Task: estimate the DFT (r2SCAN) result for B8 Nb3 Sc1 in P6/mmm, hexagonal.
Answer: ΔE$_{f}$ -0.85 eV atom⁻¹

Q: What does DFT (r2SCAN) give for Fe1 Zn3 in Pm$\bar{3}$m, cubic?
A: The theoretical density is 8.04 g/cm3, the signed distance to the hull of all other phases (positive above) is 2 meV/atom, the crystal binding energy relative to isolated atoms is 2.29 eV atom⁻¹ and the total DOS at the Fermi energy is 0.35 per eV per atom.

Q: What does PBEsol+DMFT at 600 K, paramagnetic give for MnSbF8 in C2/c (double counting: following, kelvin: 600)?
A: The theoretical paramagnetic-phase band gap from dynamical mean-field theory is 3.7 eV, the largest PM-state long-lived site magnetic moment along one axis calculated with DMFT is 3.9 Bohr magnetons and the largest instantaneous local magnetic moment along one axis from DMFT is 3.98 Bohr magnetons.

Q: What does DFT-PBE give for N2 Te1 Zr2 in I4/mmm, tetragonal (compare: structure)?
A: The PBE-optimized volume is 17.62 Å³ per atom and the GGA-PBE formation energy E$_{form}$ is -1.340 eV atom⁻¹.

Task: estimate the rev-vdW-DF2 result for Bi2 O5 Ti1 in I4mm, tetragonal.
Answer: ΔE$_{f}$ -1.91 eV atom⁻¹

Task: estimate the hybrid DFT (HSE06) result for CsBi2GaO5 in C2/m.
Answer: theoretical lowest direct bandgap 3.38 eV

Task: estimate the DFT (r2SCAN) result for CsRh2Sb2 in I4/mmm.
Answer: shear elastic modulus 26 GPa and E 63 GPa

Task: estimate the DFT (r2SCAN) result for Mo1 O5 Tl4 in R3, rhombohedral.
Answer: net magnetization 0.00 Bohr magnetons per atom

Task: estimate the r2SCAN+U result for B1 Co1 Cs1 O4 in P1, triclinic.
Answer: net magnetization 0.00 Bohr magnetons per atom

Task: estimate the r2SCAN+rVV10 result for CsTaS3 in Cmc21.
Answer: net magnetization 0.00 Bohr magnetons per atom

Q: What does G₀W₀@r2SCAN give for Be1 O4 S1 in Cc, monoclinic?
A: The lowest direct QP gap from one-shot GW starting from r2SCAN is 10.87 eV and the difference between the direct and fundamental band gaps (G0W0 from r2SCAN) is 0.06 eV.

Q: What does DFT (r2SCAN) give for Al2 Co3 Mn3 in Pn$\bar{3}$m, cubic?
A: The net magnetization is 0.75 Bohr magnetons per atom.